DFT results

When the GaN/Ga0.5Zr0.5O1.5N0.17 interface is calculated with r²SCAN (remark: a learned potential made the glass), the density of the dielectric is 5.092 g/cc and the optical dielectric constant of the insulator is 4.152.

We ran r²SCAN on the GaN/Be0.8Al0.2O1.1 interface (remark: a learned potential made the glass) and found that its density of the dielectric is 2.464 g/cc and its optical dielectric constant of the insulator is 2.612.

We ran r²SCAN on the single-layer MoS2/La0.8Si0.2O0.97N0.42 interface (remark: a learned potential made the glass; this method failed its lab check) and found that its density of the dielectric is 5.677 g/cc and its optical dielectric constant of the insulator is 4.624.

When the single-layer WSe2/BeN0.26O0.61 interface is calculated with r²SCAN (remark: a learned potential made the glass; this method failed its lab check), the density of the dielectric is 2.335 g/cc and the optical dielectric constant of the insulator is 3.076.

We ran r²SCAN on the GaN/B0.8Mg0.2O1.2N0.13 interface (remark: a learned potential made the glass) and found that its density of the dielectric is 1.945 g/cc and its optical dielectric constant of the insulator is 2.246.

We ran r²SCAN on the GaN/Tb0.9Ta0.1O1.37N0.15 interface (remark: a learned potential made the glass) and found that its density of the dielectric is 7.969 g/cc and its optical dielectric constant of the insulator is 4.113.

When the GaN/Mg0.9Lu0.1O1.05 interface is calculated with r²SCAN (remark: a learned potential made the glass), the density of the dielectric is 3.800 g/cc and the optical dielectric constant of the insulator is 2.986.

We ran r²SCAN on the single-layer WS2/Hf2Sc2O7 interface (remark: a learned potential made the glass; this method failed its lab check) and found that its density of the dielectric is 6.481 g/cc and its optical dielectric constant of the insulator is 4.061.

When the GaN/Er2Mg2O5 interface is calculated with r²SCAN (remark: a learned potential made the glass), the density of the dielectric is 6.490 g/cc and the optical dielectric constant of the insulator is 3.419.

When amorphous Ta0.6Pr0.4O2.1 on 4H-SiC is calculated with r²SCAN (remark: a learned potential made the glass), the density of the dielectric is 6.969 g/cc and the optical dielectric constant of the insulator is 3.899.

We ran r²SCAN on the GaN/Ga0.8Hf0.2O1.37N0.15 interface (remark: a learned potential made the glass) and found that its density of the dielectric is 5.940 g/cc and its optical dielectric constant of the insulator is 3.749.

When amorphous Nd0.8Hf0.2O1.16N0.29 on Ge is calculated with r²SCAN (remark: a learned potential made the glass; this method failed its lab check), the density of the dielectric is 6.888 g/cc and the optical dielectric constant of the insulator is 4.564.